First-principles data

monoclinic (P21/c) Hf0.5Zr0.5O2 with Al on 12.5% of the cation sites, Ce on 6.25% of the cation sites and compensating vacancies on 3.12% of the O sites, stress-free, one quasi-random Hf13Zr13Al4Ce2O62 cell; r²SCAN (remark: not checked against measurements); smallest pseudocubic lattice constant 5.115 Å; middle pseudocubic lattice parameter 5.151 Å; largest of the three pseudocubic cell lengths 5.317 Å
monoclinic ZrO2, space group P21/c, clamped to the polar phase's (001) plane at -1% biaxial strain, in its own lowest orientation; r²SCAN (remark: not checked against measurements); smallest pseudocubic lattice constant 5.021 Å; middle pseudocubic lattice parameter 5.233 Å; largest of the three pseudocubic cell lengths 5.351 Å
antipolar orthorhombic (Pbca) Hf0.5Zr0.5O2 with N on 6.25% of the anion sites and compensating vacancies on 3.12% of the O sites, stress-free, one quasi-random Hf16Zr16O58N4 cell; DFT-LDA (remark: not checked against measurements); smallest pseudocubic lattice constant 4.982 Å; middle pseudocubic lattice parameter 5.050 Å; largest of the three pseudocubic cell lengths 5.160 Å
monoclinic (P21/c) ZrO2 with Ba on 3.12% of the cation sites and compensating vacancies on 1.56% of the O sites, clamped to the polar phase's (001) plane at +3% biaxial strain, in its own lowest orientation, one quasi-random Zr31BaO63 cell; GGA-PBEsol (remark: not checked against measurements); smallest pseudocubic lattice constant 5.120 Å; middle pseudocubic lattice parameter 5.204 Å; largest of the three pseudocubic cell lengths 5.434 Å
orthorhombic antipolar ZrO2 (space group No. 61, Pbca) containing lutetium on 3.12% and niobium on 3.12% of its cation sites, stress-free, one quasi-random Zr30LuNbO64 cell; r2SCAN+rVV10 (remark: not checked against measurements); smallest pseudocubic lattice constant 5.032 Å; middle pseudocubic lattice parameter 5.084 Å; largest of the three pseudocubic cell lengths 5.259 Å
monoclinic HfO2, space group P21/c, doped with scandium (6.25% of cation sites) and containing 1.56% compensating oxygen vacancies, clamped to the polar phase's (111) plane at -2% biaxial strain, in its own lowest orientation, one quasi-random Hf30Sc2O63 cell; r2SCAN+rVV10 (remark: not checked against measurements; the monoclinic phase is strongly distorted); smallest pseudocubic lattice constant 5.024 Å; middle pseudocubic lattice parameter 5.134 Å; largest of the three pseudocubic cell lengths 5.322 Å
monoclinic Hf0.5Zr0.5O2, space group P21/c, doped with beryllium (6.25% of cation sites) and containing 3.12% compensating oxygen vacancies, stress-free, one quasi-random Hf15Zr15Be2O62 cell; HSE (remark: not checked against measurements); smallest pseudocubic lattice constant 5.147 Å; middle pseudocubic lattice parameter 5.155 Å; largest of the three pseudocubic cell lengths 5.325 Å
Ti-doped antipolar orthorhombic Pbca HfO2 with 6.25% of the cation sites occupied by Ti, clamped to the polar phase's (111) plane at -3% biaxial strain, in its own lowest orientation, one quasi-random Hf30Ti2O64 cell; DFT-LDA (remark: not checked against measurements); smallest pseudocubic lattice constant 4.882 Å; middle pseudocubic lattice parameter 4.936 Å; largest of the three pseudocubic cell lengths 5.105 Å
Si-doped antipolar orthorhombic Pbca HfO2 with 6.25% of the cation sites occupied by Si, clamped to the polar phase's (001) plane at +2% biaxial strain, in its own lowest orientation, one quasi-random Hf30Si2O64 cell; r²SCAN (remark: not checked against measurements); smallest pseudocubic lattice constant 4.920 Å; middle pseudocubic lattice parameter 5.097 Å; largest of the three pseudocubic cell lengths 5.404 Å
Sc-substituted Pbca ZrO2 (antipolar orthorhombic), Sc/(all cations) = 6.25%, compensating O vacancy site fraction = 1.56%, clamped to the polar phase's (111) plane at +1% biaxial strain, in its own lowest orientation, one quasi-random Zr30Sc2O63 cell; DFT-LDA (remark: not checked against measurements); smallest pseudocubic lattice constant 5.012 Å; middle pseudocubic lattice parameter 5.069 Å; largest of the three pseudocubic cell lengths 5.216 Å
monoclinic (P21/c) Hf0.5Zr0.5O2 with Gd on 6.25% and Ce on 3.12% of cation sites and compensating vacancies on 1.56% of O sites, stress-free, one quasi-random Zr15Hf14Gd2CeO63 cell; DFT-LDA (remark: not checked against measurements); smallest pseudocubic lattice constant 5.121 Å; middle pseudocubic lattice parameter 5.181 Å; largest of the three pseudocubic cell lengths 5.268 Å
La-V co-doped m-ZrO2 (P21/c), 6.25 cat% La and 6.25 cat% V, stress-free, one quasi-random Zr28La2V2O64 cell; r²SCAN (remark: not checked against measurements); smallest pseudocubic lattice constant 5.173 Å; middle pseudocubic lattice parameter 5.200 Å; largest of the three pseudocubic cell lengths 5.424 Å
monoclinic (P21/c) HfO2 with Y on 6.25% and Sc on 6.25% of cation sites and compensating vacancies on 3.12% of O sites, stress-free, one quasi-random Hf28Y2Sc2O62 cell; GGA-PBEsol (remark: not checked against measurements); smallest pseudocubic lattice constant 5.136 Å; middle pseudocubic lattice parameter 5.173 Å; largest of the three pseudocubic cell lengths 5.286 Å
layer-doped antipolar Pbca HfO2 (12.5% Si on a cation basis, filling in turn neighboring cation planes whose normal is the polar phase's b axis), stress-free, Hf28Si4O64 cell; DFT-LDA (remark: not checked against measurements); smallest pseudocubic lattice constant 4.889 Å; middle pseudocubic lattice parameter 4.999 Å; largest of the three pseudocubic cell lengths 5.122 Å
tetragonal (P42/nmc) phase of Hf0.5Zr0.5O2 with cation-site Ta on 3.12% of cation sites and anion-site N on 1.56% of anion sites, stress-free, one quasi-random Zr16Hf15TaO63N cell; r²SCAN (remark: not checked against measurements); smallest pseudocubic lattice constant 5.076 Å; middle pseudocubic lattice parameter 5.077 Å; largest of the three pseudocubic cell lengths 5.222 Å
monoclinic ZrO2, space group P21/c, doped with gadolinium (6.25% of cation sites) and containing 1.56% compensating oxygen vacancies, clamped to the polar phase's (001) plane at +1% biaxial strain, in its own lowest orientation, one quasi-random Zr30Gd2O63 cell; r²SCAN (remark: not checked against measurements); smallest pseudocubic lattice constant 5.150 Å; middle pseudocubic lattice parameter 5.308 Å; largest of the three pseudocubic cell lengths 5.345 Å
tetragonal (P42/nmc) Hf0.5Zr0.5O2 with Gd on 12.5% of the cation sites, Ce on 6.25% of the cation sites and compensating vacancies on 3.12% of the O sites, stress-free, one quasi-random Hf13Zr13Gd4Ce2O62 cell; r2SCAN+rVV10 (remark: not checked against measurements; the tetragonal cell is distorted, and is tetragonal only on average; nearer to cubic than to tetragonal); smallest pseudocubic lattice constant 5.143 Å; middle pseudocubic lattice parameter 5.160 Å; largest of the three pseudocubic cell lengths 5.164 Å
Hf0.5Zr0.5O2 with the monoclinic P21/c structure and 6.25% cationic substitution by C, stress-free, one quasi-random Hf15Zr15C2O64 cell; DFT-LDA (remark: not checked against measurements); smallest pseudocubic lattice constant 5.101 Å; middle pseudocubic lattice parameter 5.114 Å; largest of the three pseudocubic cell lengths 5.259 Å
V-substituted Hf0.5Zr0.5O2 in the antipolar orthorhombic Pbca structure with 12.5% dopant and 3.12% compensating vacancies, both on the cation sublattice, stress-free, one quasi-random Zr14Hf13V4O64 cell; DFT-LDA (remark: not checked against measurements); smallest pseudocubic lattice constant 4.909 Å; middle pseudocubic lattice parameter 4.998 Å; largest of the three pseudocubic cell lengths 5.156 Å
monoclinic HfO2 (P21/c) containing Ta substituents at 12.5% of cation sites, with charge neutrality kept by cation vacancies at 3.12% of cation sites, stress-free, one quasi-random Hf27Ta4O64 cell; HSE (remark: not checked against measurements); smallest pseudocubic lattice constant 5.112 Å; middle pseudocubic lattice parameter 5.162 Å; largest of the three pseudocubic cell lengths 5.283 Å
La-substituted Pbca Hf0.5Zr0.5O2 (antipolar orthorhombic), La/(all cations) = 6.25%, compensating O vacancy site fraction = 1.56%, clamped to the polar phase's (001) plane at +3% biaxial strain, in its own lowest orientation, one quasi-random Hf15Zr15La2O63 cell; DFT-LDA (remark: not checked against measurements); smallest pseudocubic lattice constant 4.873 Å; middle pseudocubic lattice parameter 5.173 Å; largest of the three pseudocubic cell lengths 5.382 Å
Gd-Nb co-doped m-ZrO2 (P21/c), 12.5 cat% Gd and 12.5 cat% Nb, stress-free, one quasi-random Zr24Gd4Nb4O64 cell; HSE (remark: not checked against measurements); smallest pseudocubic lattice constant 5.174 Å; middle pseudocubic lattice parameter 5.218 Å; largest of the three pseudocubic cell lengths 5.364 Å
monoclinic (P21/c) HfO2 with Y on 12.5% and Ce on 6.25% of cation sites and compensating vacancies on 3.12% of O sites, stress-free, one quasi-random Hf26Y4Ce2O62 cell; r²SCAN; smallest pseudocubic lattice constant 5.202 Å; middle pseudocubic lattice parameter 5.207 Å; largest of the three pseudocubic cell lengths 5.367 Å
tetragonal ZrO2:Zn,Mo (P42/nmc, 3.12% Zn and 3.12% Mo relative to all cations), stress-free, one quasi-random Zr30ZnMoO64 cell; HSE (remark: not checked against measurements); smallest pseudocubic lattice constant 5.075 Å; middle pseudocubic lattice parameter 5.076 Å; largest of the three pseudocubic cell lengths 5.210 Å